DFT results

DFT (r2SCAN) predicts that Ta2MnPt9 (space group P4/mmm, No. 123) has a K_0 of 255 GPa.
MACE-MPA-0 (machine-learned potential) predicts that ordered Cs1.5Na1.5P (space group P3m1, No. 156) has a K_0 of 12 GPa.
PET-OMat-S (machine-learned potential) predicts that Zr5GaSn2 (space group I4/mcm, No. 140) has a K_0 of 106 GPa.
SevenNet-0+D3(BJ) (machine-learned potential) predicts that NaAlS2 (space group P-3m1) has a K_0 of 65 GPa.
PET-MAD-S 1.6 (machine-learned potential) predicts that ordered Cs0.5Rb0.5H (space group P4/mmm, No. 123) has a K_0 of 15 GPa.
SevenNet-l3i5 (machine-learned potential) gives Ag3Pt3NiSn (space group Amm2, No. 38) a K_0 of 155 GPa.
rVV10 predicts that SnHfSSe3 (space group Pm, No. 6) has a K_0 of 29 GPa.
DFT-PBEsol predicts that B19 WIr has a K_0 of 363 GPa.
SevenNet-l3i5 (machine-learned potential) predicts that K3TeO3F3 (space group R3, No. 146) has a K_0 of 30 GPa.
PET-OMat-S (machine-learned potential) gives Sc4RhCu2In (space group R-3m) a K_0 of 90 GPa.
DFT (r2SCAN) gives Hf2Co2Cu (space group P4/mbm, No. 127) a K_0 of 159 GPa.
PET-OMAD-S (machine-learned potential) gives Ga4BSbAs4 (space group Imm2, No. 44) a K_0 of 70 GPa.
DFT (LDA) predicts that Ba2SrTlO (space group P4/mmm, No. 123) has a K_0 of 44 GPa.
hybrid DFT (HSE06) predicts that TiSb (space group P2_13, No. 198) (on the lattice of ZrSb) has a K_0 of 53 GPa.
PET-OMat-S (machine-learned potential) gives MnCoAl (space group I4mm) (remark: doubtful: it relaxed to a cell whose proportions differ from the given one's by over 8%) a K_0 of 130 GPa.
PET-OMAD-S (machine-learned potential) predicts that SnSi5CGe5 (space group P3m1, No. 156) has a K_0 of 78 GPa.